According to r²SCAN, orthorhombic Rh2ZrSi(130) (Cmcm, #63) has a surface energy of 1.95 J/m2. At the r2SCAN+U level, monoclinic Li4PbMnO6 (C2, #5) shows a shear modulus of 48 GPa and a Young's modulus of 123 GPa.